First-principles data

We ran DD-r2SCANH on AlSiP (P3m1) and found that its computed bandgap energy is 1.78 eV.
We ran HSE06 on Rb2BaPb2UO9 (P-3m1, No. 164) and found that its computed bandgap energy is 1.96 eV.
We ran HSE06 on Sr4La4Al5TaSi2O24 (P-42m, No. 111) and found that its computed bandgap energy is 4.91 eV.
We ran HSE06 on K2Nb2MoSi6N12 (P-62m, No. 189) and found that its computed bandgap energy is 0.80 eV.
When Sc2TeSe2 (Immm) is calculated with HSE06+D3, the computed bandgap energy is 1.08 eV.
When Al3BO6 (Pnma, No. 62) is calculated with HSE06, the computed bandgap energy is 7.62 eV.
We ran HSE06 on Tl2PbCr2O8 (R-3m) and found that its computed bandgap energy is 2.94 eV.
When ScGaTi2NbSbO12 (Cm) is calculated with HSE06, the computed bandgap energy is 3.95 eV.
We ran r2SCAN+U on BaMn2VO4(AsO4) (I-42d, No. 122) and found that its computed bandgap energy is 2.67 eV.
We ran HSE06 on AgAlSi2As4 (I-4) and found that its computed bandgap energy is 1.44 eV.
When LuAgMg2S4 (Cmmm, No. 65) is calculated with HSE06, the computed bandgap energy is 2.53 eV.
We ran HSE06 on KPb4LaSe6 (I4_1/amd, No. 141) and found that its computed bandgap energy is 1.50 eV.